formula & space group & case & theory & remark & result \\
\hline
amorphous In-Zn-O with In:Zn = 1:2 & - & O atom (bonded to 4 Zn at 1.88 to 2.28 Å), defect-free, quenched sample 1 & DFT (r2SCAN) & such values missed their lab check; a learned potential made the glass & ¹⁷O quadrupolar coupling constant C_Q 2.58 MHz; quadrupolar asymmetry parameter η$_{Q}$ 0.66 \\
gas-phase dissociation InMe(hfac)⁺ → In(hfac) + CH3⁺ & - & hfac: hexafluoroacetylacetonato & ωB97M-V//ωB97X-D3(BJ) & not checked against measurements & energy of dissociation at 0 K 3.77 eV \\
gaseous PCl4 & - & name: phosphorus tetrachloride & ωB97X-D3(BJ) & - & P partial atomic charge (Hirshfeld) 0.30 e; lowest Hirshfeld (stockholder) charge at any one chlorine centre -0.12 e; most positive Hirshfeld charge on a single Cl atom -0.02 e; Hirshfeld spin population on the P atom 0.37; lowest Hirshfeld atomic spin density among the Cl atoms 0.04; highest Hirshfeld spin population among the chlorine atoms 0.28 \\
corundum (Al$_{2}$O$_{3}$) & - & Be$_\text{Al}$ center, in its lowest form at each charge & hybrid DFT (HSE06) & the supercell may bias an open shell's anisotropy; not checked against measurements & lowest principal elastic dipole moment at charge 0 (positive sign: defect expands the lattice) -2.7 eV; median of the three elastic dipole tensor eigenvalues for the defect with charge 0 (positive when the crystal tends to expand) -1.0 eV; largest principal value of the elastic dipole tensor in charge state 0 (positive for lattice expansion) 5.4 eV \\
polar orthorhombic (Pca21) ZrO2 with Sc on 12.5% of the cation sites and F on 6.25% of the anion sites & - & stress-free, one quasi-random Zr28Sc4O60F4 cell & hybrid DFT (HSE06) & not checked against measurements & orientationally averaged ε$_{∞}$ 4.50 \\
freestanding Hf$_{0.5}$Zr$_{0.5}$O$_{2}$ membrane with (-111) faces and 6 cation layers, derived from the monoclinic P21/c polymorph & - & Hf and Zr in alternate planes, bare, doped with 2 Y for Hf and 1 O vacancy per 44 Å² cell, dopants in the outermost cation layer & one-shot HSE06 on r2SCAN+rVV10 orbitals and geometries & the same calculation in r2SCAN+rVV10 missed its lab check & ΔE$_{seg}$ of Y from the middle of the slab (favorable if < 0) -1.061 eV per Y \\
zincblende CdS & - & Ni$_\text{Cd}$ center & hybrid DFT (HSE06) & this method missed its lab check & only stable charge state q 0.00 e \\
extra H atom at an interstitial site near the amorphous HfO$_{2}$/amorphous Al$_{2}$O$_{3}$ interface & - & 4.6 Å into the amorphous Al2O3 from interface 2, bonded to 1 O at charge +1, bonded to 2 Al at charge -1 & DFT (r2SCAN) & one site in one model; a metastable level in HSE06; the same calculation in HSE06 missed its lab check & (+1/0) charge transition level above the a-HfO$_{2}$ VBM 4.32 eV; (0/-1) charge transition level above the a-HfO$_{2}$ VBM 1.58 eV \\
a-SiO$_{2}$ with a surface OH coverage of 4.1 per nm² & - & inhibitor layer of 3-hexyne (bound by hexyne + H* → C6H11*), 1.45 nm² cell, 0.7 molecules per nm² & r2SCAN+rVV10 & one patch of a glass that a learned potential made; the slab has a lower form; this layer may not form & average carbon–oxygen distance for the bonds that attach the adsorbate to the surface 1.39 Å; mean q$_{B}$ of the largest adsorbed fragment of each molecule 0.63 e; shift in the slab cell's dipole moment on inhibitor coverage, relative to the uninhibited surface (positive end towards vacuum counted as positive) -0.05 e Å \\
(CH₃)₂NNH₂* dissociation to CH₃N(CH₂)NH₂* + H* at the (110) surface of tungsten & - & - & r2SCAN+rVV10//rev-vdW-DF2 & the same calculation in rev-vdW-DF2 missed its lab check & E$_{a}$ from the adsorbed reactant 0.46 eV; apparent activation energy relative to the gas-phase reactant -1.67 eV \\
C & Fd-3m & Zr on C's site, charge 0 & DFT (r2SCAN) & such values missed their lab check & initial-state C 1s core-level shift (CLS) in binding energy vs. pristine bulk, mean over 3 atoms 1.9 Å from the defect centre -1.97 eV; ΔE$_{B}$(C 1s) w.r.t. perfect bulk (initial-state approx., 1 atom, 2.1 Å from defect center) -2.06 eV; initial-state C 1s core-level shift (CLS) in binding energy vs. pristine bulk, mean over 3 atoms 2.3 Å from the defect centre 0.61 eV; initial-state C 1s core-level shift (CLS) in binding energy vs. pristine bulk, mean over 3 atoms 2.6 Å from the defect centre 0.68 eV; initial-state C 1s core-level shift (CLS) in binding energy vs. pristine bulk, mean over 5 atoms 2.7 Å from the defect centre -0.01 eV \\
an extra N atom in amorphous WN & - & in one cell, at the most stable site, with nearby atoms W 2.00, W 2.05, W 2.06, W 2.15 Å away & DFT (r2SCAN) & a learned potential made the glass & frequency of the lowest of three localized N vibrations with the host held fixed 457 cm⁻¹; rigid-host ν$_{vib}$(N) for the middle of the three modes 539 cm⁻¹; N vibrational frequency (frozen host, highest of three modes) 750 cm⁻¹ \\
polar orthorhombic (Pca21) Hf0.25Zr0.75O2 with Ge on 3.12% of the cation sites & - & stress-free, one quasi-random Zr24Hf7GeO64 cell & hybrid DFT (HSE06) & - & ε$_{r}$^S (static, mean) 24.4; static dielectric constant for E ∥ a (long axis), clamped cell 20.3; static dielectric tensor component ε$_{22}$ at constant strain 26.8; ε$_{33}$^S (static, polar axis c) 26.3 \\
CH$_{3}$OH* → CH$_{2}$OH* + H* on Mo(110) already carrying 6.2 × 10¹⁴ Br adatoms/cm² & - & 1.12 nm² cell & RPBE//rev-vdW-DF2 & any barrier to entering the layer is left out & apparent activation energy relative to the gas-phase reactant 1.21 eV \\
step in which adsorbed TiI₄ and adsorbed AlH₃ react to give adsorbed AlH₃I and adsorbed TiI₃ on Al-terminated Al₃Ti(110) & - & - & RPBE//rev-vdW-DF2 & this method puts whole depositions too far uphill & energy of reaction with all species adsorbed separately -0.15 eV \\
amorphous In-Ga-Zn oxide (In:Ga:Zn = 5:1:3) & - & O atom (bonded to 2 In and 2 Zn; 3.94 Å from the defect) at interstitial H (charge -1; as H on metal; nearest metals In at 1.8 Å, Zn at 1.9 Å, In at 2.3 Å, Ga at 2.5 Å and Zn at 3.4 Å) & DFT (r2SCAN) & such values missed their lab check; a learned potential made the glass; usually not the lowest form at this charge & ¹⁷O quadrupolar coupling constant C_Q -2.04 MHz; quadrupolar asymmetry parameter η$_{Q}$ 0.87 \\
dissociative electron ionisation of an isolated IrClBr$_{3}$ molecule into IrBr$_{3}$⁺, atomic chlorine and 2 outgoing electrons & - & - & CCSD(T)//ωB97X-D3(BJ) & not checked against measurements; a ground state's spin is unsure & thermodynamic threshold energy at 0 K 11.34 eV \\
glassy Nb$_{2}$O$_{5}$ & - & reaction Nb-O + H2O → Nb-OH + H-O of one molecule with one Nb-O bond, at one 3.99 Å bond picked for a low transition state, with the attacked Nb bonded to 6 O, and the leaving O to 2 Nb at angles of 55° and 167° to the bond & r2SCAN+rVV10 & a learned potential made the glass; other bonds change too; the molecule splits at another bond first; the attacked bond doesn't fully break; counted from a lower form of the glass & change in zero-point energy on reaction (from the free molecule and the empty glass) 0.06 eV \\
gaseous S2F2 & - & name: disulfur difluoride & ωB97M-V//ωB97X-D3(BJ) & not checked against measurements & first VDE of the corresponding monoanion 3.22 eV \\
Ce-doped β-Ga$_{2}$O$_{3}$ (C2/m, 8.33% of Ga sites substituted, 3.2×10²¹ cm⁻³) & - & periodic array of neutral dopants, site beside 6 O, at the undoped r2SCAN lattice, no spin-orbit coupling & DFT (r2SCAN) & not checked against measurements; dopant states pin the Fermi level, so the carrier count is an estimate & ε$_{F}$ − ε$_{c}$ for rigid undoped-host bands at matched electron concentration 0.629 eV; D(E$_{F}$) for rigid bands of the pure host at matched electron density 1.1e+21 per eV per cm³ \\
In-Ga-Zn oxide (amorphous, 4:2:3 metal atomic ratio) & - & O atom (bonded to 1 In, 1 Ga and 2 Zn; 3.59 Å from the defect) at interstitial H (charge -1; as H on metal; nearest metals In at 1.8 Å, In at 2.0 Å, Ga at 2.1 Å, In at 2.6 Å and In at 3.5 Å) & HSE06 on r2SCAN geometries & such values missed their lab check; a learned potential made the glass; usually not the lowest form at this charge & ¹⁷O quadrupolar coupling constant C_Q 2.95 MHz \\
pair of neutral Ti and Kr atoms in vacuum & - & lowest electronic state found, relative to the separate atoms & scalar-relativistic PBE0 & not checked against measurements & energy relative to the separated atoms at R = 0.6 Å 781.3 eV; energy relative to the separated atoms at R = 0.7 Å 485.4 eV; energy relative to the separated atoms at R = 0.8 Å 309.9 eV; energy relative to the separated atoms at R = 0.9 Å 199.7 eV; energy relative to the separated atoms at R = 1 Å 130.3 eV; energy relative to the separated atoms at R = 1.1 Å 87.14 eV \\
NiSi(010) (clean surface, Pnma indexing, b = shortest axis) & - & O atom (bonded to C, and to Si of the surface) of intact adsorbed EtCOOH, coverage 0.89 per nm² & PBEsol ΔSCF on r2SCAN+rVV10 geometries & its lab check passed, but had no case like this; the thin slab distorts; the surface is metastable, as it has a lower form; at best metastable, as a reacted form is lower; a bond of the surface opens & oxygen 1s electron binding energy below the Fermi level after calibration against a single experimental peak 531.49 eV \\
Ag self-diffusion along the Σ17 (410)[001] symmetric tilt grain boundary in fcc Ag & - & - & DFT (r2SCAN) & this method missed its lab check & vacancy migration barrier along [001] (Ag vacancy) 0.23 eV; vacancy migration barrier along [1-40] (Ag vacancy) 0.40 eV; diffusion barrier of the Ag self-interstitial along [001] 0.05 eV \\